When an unsupported (100) film with a thickness of 0.8 nm, made of CuAl2 in #140 (8 atomic layers, Al termination on both faces, as-cut d_12 = 1.09 Å to the subsurface Al layer, ordered F overlayer on the top face, coverage 3.5 atoms nm⁻², T = 300 K, I ∥ [010]) is calculated with PBEsol on rescaled r2SCAN geometries (remark: not checked against measurements), the conductance per unit width in the ballistic limit is 8.29 G₀/nm, the Sharvin conductance per unit cross section G_Sh/A is 0.802 ×10¹⁵ S/m², the per-area ballistic conductance ratio (G/A)/(G/A)_bulk is 0.840, the ratio of electrical conductivity to that of the bulk for a common constant relaxation time is 0.702 and the ballistic conductance relative to the clean film along the same crystal direction is 1.05. When an unsupported (110) film with a thickness of 0.69 nm, made of Pt in #225 (5 monolayers, 300 K, transport along [001]) is calculated with r2SCAN on rescaled PBEsol geometries (remark: not checked against measurements), the conductance per unit width in the ballistic limit (Fermi energy shifted by -0.2 eV) is 14.7 G₀/nm, the conductance per unit width in the ballistic limit (Fermi energy shifted by -0.1 eV) is 15.9 G₀/nm, the conductance per unit width in the ballistic limit (Fermi energy shifted by +0.1 eV) is 13.2 G₀/nm and the conductance per unit width in the ballistic limit (Fermi energy shifted by +0.2 eV) is 11.6 G₀/nm. We ran RPBE on rescaled r2SCAN geometries on an unsupported (100) film with a thickness of 0.61 nm, made of Al3Sc in #221 (3 atomic layers thick, Al-terminated top and bottom, top side covered with 6 ordered H adatoms per nm², current in the [010] direction at 300 K) (remark: not checked against measurements) and found that its conductance per unit width in the ballistic limit is 5.18 G₀/nm, its Sharvin conductance per unit cross section G_Sh/A is 0.647 ×10¹⁵ S/m², its per-area ballistic conductance ratio (G/A)/(G/A)_bulk is 1.13, its ratio of electrical conductivity to that of the bulk for a common constant relaxation time is 0.835 and its ballistic conductance relative to the clean film along the same crystal direction is 0.915. We ran RPBE on rescaled r2SCAN geometries on a free-standing 1.78 nm thick (111) film of Ir in Fm-3m (8 atomic layers, 300 K, current along [10-1]) (remark: not checked against measurements) and found that its conductance per unit width in the ballistic limit (Fermi energy shifted by -0.2 eV) is 42.2 G₀/nm, its conductance per unit width in the ballistic limit (Fermi energy shifted by -0.1 eV) is 40.7 G₀/nm, its conductance per unit width in the ballistic limit (Fermi energy shifted by +0.1 eV) is 38.2 G₀/nm and its conductance per unit width in the ballistic limit (Fermi energy shifted by +0.2 eV) is 37.8 G₀/nm.